Calculated properties

RPBE run on Ti diffusion along the Σ11 symmetric tilt grain boundary of fcc Al with boundary plane (332) and tilt axis [1-10] (remark: the same calculation in r2SCAN missed its lab check) finished: diffusion barrier of the Ti_AlV_Al pair along [1-10] = 1.05 eV, diffusion barrier of the Ti_AlV_Al pair along [11-3] = 1.49 eV, Ti interstitial/interstitialcy migration energy, [11-3] direction = 1.50 eV